Calculated properties

Q: What does DFT-PBE give for In3AlP4 in P-43m (+2.4% biaxial strain in the (001) plane, other dimensions held)?
A: The hole effective mass (harmonic mean over directions) is 0.148 m_0, the strain energy is 12.47 meV per atom and the mean in-plane stress (negative in compression) is 3.122 GPa.

Q: What does DFT-PBE give for Zr3PtS8 in No. 166?
A: The hole effective mass (harmonic mean over directions) is 0.674 m_0.

Task: estimate the PBEsol+D3(BJ) result for β-silicon nitride (-3% uniaxial strain along [1-100], other dimensions held).
Answer: hole effective mass (harmonic mean over directions) 0.967 m_0, strain energy 12.39 meV per atom and uniaxial normal stress (compression negative) -12.46 GPa

Task: estimate the DFT-PBE result for CsInOS in Pmm2 (remark: doubtful).
Answer: hole effective mass (harmonic mean over directions) 1.208 m_0

Q: What does DFT-PBE give for NaLiCl2 in No. 123 (remark: doubtful)?
A: The hole effective mass (harmonic mean over directions) is 1.271 m_0.

Q: What does r2SCAN+D3(BJ) give for In8Te3Se3S2 in Pm?
A: The hole effective mass (harmonic mean over directions) is 0.229 m_0.

Task: estimate the GLLB-SC result for tantalum pentoxide in No. 59.
Answer: hole effective mass (harmonic mean over directions) 2.580 m_0

Task: estimate the DFT-r2SCAN result for tin selenide in No. 63 (-1.5% uniaxial strain along [100]).
Answer: hole effective mass (harmonic mean over directions) 0.138 m_0
Measurements on unstrained SnSe (orthorhombic, Pnma) find a hole mass of 0.15 m_e (density-of-states).

Task: estimate the RPBE result for Li4SrSe2I2 in No. 123.
Answer: hole effective mass (harmonic mean over directions) 0.786 m_0

Q: What does DFT-PBE give for Mo3WS8 in No. 44 (+1.5% uniaxial strain along [001])?
A: The hole effective mass (harmonic mean over directions) is 0.651 m_0.

Q: What does DFT-PBE give for Cs2Sn2Cl3Br3 in P4mm?
A: The hole effective mass (harmonic mean over directions) is 0.148 m_0.

Q: What does DFT-PBEsol give for strontium aluminum tantalate in No. 123 (+1.5% biaxial strain in the (110) plane) (remark: doubtful)?
A: The hole effective mass (harmonic mean over directions) is 1.238 m_0.